Computed values

Pb2NiO3F in P4/nmm
functional: PBEsol
calculated band gap E_g: 0.0 eV

scandium digermanate in Fd3̄m
functional: HSE06+BSE
E_B of the lowest-lying direct exciton: 0.843 eV
E_opt (first bright exciton): 5.002 eV
refractive index n at 589 nm with electron-hole interaction: 2.062
experimental value: Sc2Ge2O7 (C2/m): refractive index = 1.847

CdPtF₆ in P3̄1c
functional: HISS
calculated band gap E_g: 5.6 eV

In₂Ge₂S₇ in Fd3̄m, at 2 GPa
functional: HSE06
calculated band gap E_g: 0.0 eV

Gd2S3-type yttrium sesquioxide in Pnma, -3% uniaxial strain along [010]
functional: HSE06
calculated minimum direct band gap: 4.284 eV
elastic strain energy: 12.01 meV/atom
σ (uniaxial, tension positive): -9.982 GPa
experimental value: unstrained Y2O3 (Ia-3): band gap = 5.6 eV (approximate value)

TiTaIrNi₅ in Pmm2, -0.5% biaxial strain in the (010) plane
functional: r²SCAN
unit cell dimension a: 3.631 angstrom
lattice constant b: 3.730 angstrom
lattice constant c: 7.206 angstrom
density: 12.16 g/cm³
avg. NN distance r_NN: 2.538 angstrom
minimum distance from Ir to its nearest neighbors: 2.556 angstrom

HgInTeI in P3m1
functional: r2SCAN+D3(BJ)
effective mass of electrons: 0.14 mₑ

Ga4As3Bi in P-43m, +1.5% shear strain between [001] and [110]
functional: HSE06
remark: doubtful: the result may have an error that comes from the set-up or the analysis
elastic strain energy: 1.135 meV/atom
σ_shear: 0.909 GPa

MgTaRuAu in F-43m, on the lattice of MgTaRuIr
functional: vdW-DF3-opt2
mean density of states in a window of roughly ±0.2 eV centred on E_F: 0.763 states/eV per atom
average Fermi velocity: 3.766 10⁵ m/s

AuCuIn2Pb4 in P3m1
functional: BLYP
remark: doubtful
mean density of states in a window of roughly ±0.2 eV centred on E_F: 0.440 states/eV per atom

Sr₂CaCoS₆ in P2₁/c, on the lattice of Sr2CaIrS6
functional: PBEsol
bulk modulus: 47 GPa

Sr3WO6 in C2/m, +2% biaxial strain in the (010) plane
functional: MVS
calculated band gap E_g: 3.6 eV